Computed values

## V2Mg2SrO8 (I41cd, tetragonal)
DFT (r2SCAN) results
elastic constant C11: 161 GPa
elastic constant C12: 64.5 GPa
elastic constant C13: 55.3 GPa
elastic constant C33: 144 GPa
elastic constant C44: 57.7 GPa
elastic constant C66: 45.5 GPa

## PdCaAs2 (Cmcm, orthorhombic)
DFT (r2SCAN) results
elastic constant C11: 89.9 GPa
elastic constant C12: 69.6 GPa
elastic constant C13: 47.1 GPa
elastic constant C22: 131 GPa
elastic constant C23: 75.6 GPa
elastic constant C33: 139 GPa